Simulation summary

Compound & Symmetry & System & Method & Remark & Formation energy from the elements [eV per atom] \\
\hline
TaNbCN & P-6m2 & 4 + 4 superlattice & DFT-LDA & doubtful: it includes the strain energy of another functional's geometry & -0.93 \\
TaWS$_4$ & P$\bar{6}$m2 & - & PBE+D3(BJ) & - & -1.06 \\
Fe$_2$CoNiB$_4$ & Pm & (1,1) superlattice & DFT (PBEsol) & doubtful: it includes the strain energy of another functional's geometry & -0.41 \\
YTaSi$_2$ & Pmc2$_1$ & - & MACE-MPA-0 (machine-learned potential) & - & -0.53 \\
BaAgBi & P63/mmc & - & DFT (PBEsol) & - & -0.68 \\
ordered Na$_{0.5}$Li$_{0.5}$AsSe$_2$ & Cm & (2,2) superlattice & MS2 & doubtful: it includes the strain energy of another functional's geometry & -0.56 \\
Li$_2$AgAuPd$_2$O$_4$ & Pmm2 & (1,1) superlattice & SevenNet-0 (machine-learned potential) & - & -0.67 \\
Hf$_3$O & P6$_3$22 & - & SevenNet-l3i5 (machine-learned potential) & - & -1.37 \\
LaLu$_2$AlO$_6$ & R3 & - & DFT (PBE) & doubtful: it includes the strain energy of another functional's geometry & -3.18 \\
Th$_2$Sn$_3$Bi$_3$ & R$\bar{3}$m & (1,1) superlattice & DFT-LDA & doubtful: it includes the strain energy of another functional's geometry & -0.43 \\
ordered Cd$_{0.5}$Hg$_{0.5}$Se$_{0.25}$S$_{0.25}$Te$_{0.5}$ & Pmm2 & (1,1) superlattice & PET-OMat-S (machine-learned potential) & - & -0.33 \\
TiNbRe$_2$ & C2/m & - & DFT (PBEsol) & - & -0.27 \\
Nb$_2$Mo$_4$IrPt & Pm & - & r2SCAN meta-GGA & - & -0.23 \\
cubic antiperovskite Sr$_3$GeO & - & - & DFT (PBE) & doubtful: it includes the strain energy of another functional's geometry & -1.37 \\
NbWMo$_6$ & Pmmm & (2,2) superlattice & optB88-vdW & - & -0.04 \\
ScNbRuFe & P4mm & - & SevenNet-l3i5 (machine-learned potential) & - & -0.32 \\